## amorphous SiO₂ surface bearing 4.1 OH per square nanometer, etch step (*O)SiF3 + Cl2(g) → *OCl + SiClF3(g) (Cl2 breaking the last Si-O back bond; once the site has reacted with 1 HF), Si center with bond distances of 1.56, 1.57 and 1.58 Å to F and 1.59 Å to O before reaction, 1.59 Å bond cleaved, 1.45 nm² simulation cell
transition-state theory on HSE06-D3(BJ)//r2SCAN+rVV10 with a CCSD(T) cluster correction results
remark: r2SCAN+rVV10 missed its lab check on barriers; a lower path may exist; one patch of a glass that a learned potential made; one site of one small amorphous model; the surface is metastable, as it has a lower form
log10 of the rate of crossing the barrier in s⁻¹ (from the gas at 1 Torr, per free site, 25 °C): -60.5
log10 of the rate of crossing the barrier in s⁻¹ (from the gas at 1 Torr, per free site, 250 °C): -33.7
log10 of the rate of crossing the barrier in s⁻¹ (from the gas at 1 Torr, per free site, 600 °C): -19.4
log10 of the rate constant of crossing the barrier in s⁻¹ (from the adsorbed state, 25 °C): -55.4
log10 of the rate constant of crossing the barrier in s⁻¹ (from the adsorbed state, 250 °C): -26.6
log10 of the rate constant of crossing the barrier in s⁻¹ (from the adsorbed state, 600 °C): -11.3